Computed values

## Cu3HgZn2GaSiTe8 [P-4], temperature: 600, bands: hse06, doping: 19
Boltzmann transport at a constant relaxation time (r2SCAN's bands fitted to HSE06's, with spin-orbit coupling) results
Seebeck coefficient with 10¹⁹ electrons per cm³ at 600 K from the bands alone: -195 μV/K
conductivity mass with 10¹⁹ electrons per cm³ at 600 K: 0.22 mₑ
complexity factor with 10¹⁹ electrons per cm³ at 600 K: 0.9
peak power factor with electrons at 600 K for 10 fs: 6.1 μW/(cm K²)
peak power factor with electrons at 600 K for 10 fs along the best axis: 6.3 μW/(cm K²)
ratio of the best axis's peak power factor with electrons at 600 K to the worst axis's at that doping: 1.1

## AsBiCs3In [#46], temperature: 300
Boltzmann equation in PET-MAD, on a structure that the potential relaxed and DFT didn't results
mean lattice thermal conductivity at 300 K by the Boltzmann equation in a learned potential: 0.20 W/(m K)
lattice thermal conductivity in its best direction at 300 K by the Boltzmann equation in a learned potential: 0.31 W/(m K)
lattice thermal conductivity in its worst direction at 300 K by the Boltzmann equation in a learned potential: 0.13 W/(m K)
ratio of the best direction's lattice thermal conductivity to the worst's at 300 K by the Boltzmann equation in a learned potential: 2.36
mean lattice thermal conductivity with one isotope of each element at 300 K by the Boltzmann equation in a learned potential: 0.20 W/(m K)
mean width of the phonons, as a share of their frequency, at 300 K by the Boltzmann equation in a learned potential: 7.33 %